Computed values

crystal, system, theory, remark, result
elementary step Rh(cod)(ads) → Rh(cyclo[CCH2CH2CHCHCH2CH2CH])(ads) + H(ads) on Rh(100), "cod: 1,5-cyclooctadiene", optB88-vdW//rev-vdW-DF2, the same calculation in rev-vdW-DF2 missed its lab check, activation energy (E_a) relative to the adsorbed reactant state 0.59 eV
HCOOH* dissociation to CHOH* + O* on (CH3)3CN/Mo(110) with 1.7 (CH3)3CN species/nm², 1.75 nm² of surface per periodic cell, optB88-vdW//rev-vdW-DF2, the same calculation in rev-vdW-DF2 missed its lab check on clean surfaces' barriers, activation energy (E_a) relative to the adsorbed reactant state 0.39 eV; reverse barrier referenced to the products adsorbed separately 1.55 eV